At the DFT-PBEsol level, fluorite-type CoSi2 (space group Fm-3m) (-1.5% biaxial strain in the (111) plane, other dimensions held) shows a frequency of the lowest Γ-point optical mode (negative values denote imaginary frequencies) of 357.8 cm-1.
According to SevenNet-l3i5 (machine-learned potential), monoclinic Rb₆TlAlO₆ (space group No. 8) has a frequency of the lowest Γ-point optical mode (negative values denote imaginary frequencies) of 20.14 cm-1.
According to PBEsol+D3, tetragonal RbMg₂AsSe (space group No. 119) (-1% equibiaxial strain in (001)) has a frequency of the lowest Γ-point optical mode (negative values denote imaginary frequencies) of 49.15 cm-1.
At the DFT-PBE level, trigonal ordered ZnSe₀.₅Te₀.₅ (space group No. 156) (under +4.5% shear between [112̄0] and [11̄00]) shows a frequency of the lowest Γ-point optical mode (negative values denote imaginary frequencies) of 43.94 cm-1.
At the PET-OMat-S+D3(BJ) (machine-learned potential) level, rhombohedral Y₂ScInN₄ (space group No. 160) shows a frequency of the lowest Γ-point optical mode (negative values denote imaginary frequencies) of 92.20 cm-1.
At the MACE-MPA-0 (machine-learned potential) level, WN (space group P63mc) shows a frequency of the lowest Γ-point optical mode (negative values denote imaginary frequencies) of 75.83 cm-1.
According to PET-OMAD-S (machine-learned potential), orthorhombic Ag₅AuSn₂ (space group No. 25) has a frequency of the lowest Γ-point optical mode (negative values denote imaginary frequencies) of 33.63 cm-1.
At the DFT-PBEsol level, rock-salt CdS (space group Fm-3m) (+3% biaxial strain in the (001) plane) shows a frequency of the lowest Γ-point optical mode (negative values denote imaginary frequencies) of 70.26 cm-1.
According to DFT (LDA), SrSi2 (space group P-3m1) has a frequency of the lowest Γ-point optical mode (negative values denote imaginary frequencies) of 162.7 cm-1.
At the DFT-r2SCAN level, wolframite indium tantalate shows a frequency of the lowest Γ-point optical mode (negative values denote imaginary frequencies) of 108.3 cm-1.
At the DFT-PBE level, Zn2SiO4 (space group I4/mmm) shows a frequency of the lowest Γ-point optical mode (negative values denote imaginary frequencies) of -177.1 cm-1 and an average electronic part of the relative permittivity of 4.651.
At the DFT (LDA) level, orthorhombic B₄P₂AsSb (space group No. 25) shows a frequency of the lowest Γ-point optical mode (negative values denote imaginary frequencies) of 140.9 cm-1.
At the SevenNet-l3i5 (machine-learned potential) level, hexagonal Ru₄SiPd (space group No. 187) shows a frequency of the lowest Γ-point optical mode (negative values denote imaginary frequencies) of -112.8 cm-1.
According to MACE-MPA-0 (machine-learned potential), LaCo2BO6 (space group R32) has a frequency of the lowest Γ-point optical mode (negative values denote imaginary frequencies) of -110.8 cm-1.
At the SevenNet-0 (machine-learned potential) level, CaCd2As2 (space group P-3m1) (-1.5% biaxial strain in the (0001) plane, other dimensions held) shows a frequency of the lowest Γ-point optical mode (negative values denote imaginary frequencies) of 59.84 cm-1.
According to SevenNet-l3i5 (machine-learned potential), cubic Zr₃SiC₄ (space group No. 215) has a frequency of the lowest Γ-point optical mode (negative values denote imaginary frequencies) of 148.7 cm-1.
At the DFT-r2SCAN level, orthorhombic ordered W₀.₅Mo₀.₅ (space group No. 67) shows a frequency of the lowest Γ-point optical mode (negative values denote imaginary frequencies) of 103.9 cm-1.
According to DFT-PBEsol, SnCO4 (space group P321) has a frequency of the lowest Γ-point optical mode (negative values denote imaginary frequencies) of -418.4 cm-1.
At the PET-OMat-S (machine-learned potential) level, Pt6SiGe2 (space group P-6) shows a frequency of the lowest Γ-point optical mode (negative values denote imaginary frequencies) of -51.81 cm-1.
At the PET-MAD-S 1.6 (machine-learned potential) level, tetragonal ordered CdSe₀.₅Te₀.₅ (space group No. 115) (+2% equibiaxial strain in (001)) shows a frequency of the lowest Γ-point optical mode (negative values denote imaginary frequencies) of 39.85 cm-1.
At the SevenNet-0 (machine-learned potential) level, tetragonal Y₂CoNiO₆ (space group No. 99) shows a frequency of the lowest Γ-point optical mode (negative values denote imaginary frequencies) of -53.27 cm-1.
At the DFT-PBEsol level, rhombohedral ordered Ga₀.₈In₀.₂N (space group No. 166) shows a frequency of the lowest Γ-point optical mode (negative values denote imaginary frequencies) of 86.19 cm-1.
According to Stillinger-Weber (force field), tetragonal Cd₂HgTe₃ (space group No. 119) (-1.6% equibiaxial strain in (001)) has a frequency of the lowest Γ-point optical mode (negative values denote imaginary frequencies) of 51.73 cm-1.
According to MACE-MPA-0+D3(BJ) (machine-learned potential), beta-GaS (space group P63/mmc) (+2% biaxial strain in the (0001) plane, other dimensions held) has a frequency of the lowest Γ-point optical mode (negative values denote imaginary frequencies) of 24.83 cm-1.
According to PET-MAD-S 1.6 (machine-learned potential), purple plague (AuAl2) (space group Fm-3m) has a frequency of the lowest Γ-point optical mode (negative values denote imaginary frequencies) of 212.9 cm-1.
According to vdW-DF-cx, hexagonal indium monotelluride (InTe) (space group No. 194) has a frequency of the lowest Γ-point optical mode (negative values denote imaginary frequencies) of 20.80 cm-1.
At the rigid-ion Morse (force field) level, rhombohedral scandium aluminate (ScAlO₃) (space group No. 161) shows a frequency of the lowest Γ-point optical mode (negative values denote imaginary frequencies) of 216.0 cm-1.
According to DFT-PBE, monoclinic Na₃ScCl₆ (space group No. 14) (-1.6% equibiaxial strain in (001)) has a frequency of the lowest Γ-point optical mode (negative values denote imaginary frequencies) of 36.37 cm-1 and an average electronic part of the relative permittivity of 2.888.
According to SevenNet-l3i5 (machine-learned potential), LaScO3 (space group P3m1) (on the lattice of LaYO3) has a frequency of the lowest Γ-point optical mode (negative values denote imaginary frequencies) of 103.3 cm-1.
According to DFT-PBEsol, Ni4TiSiO8 (space group F-43m) has a frequency of the lowest Γ-point optical mode (negative values denote imaginary frequencies) of 151.0 cm-1.
At the DFT-PBEsol level, NaSb (space group P4/mmm) (+1% biaxial strain in the (001) plane) shows a frequency of the lowest Γ-point optical mode (negative values denote imaginary frequencies) of 111.5 cm-1.
According to DFT-PBE, a 2D form of InSbSTe₂ has a frequency of the lowest Γ-point optical mode (negative values denote imaginary frequencies) of -28.47 cm-1.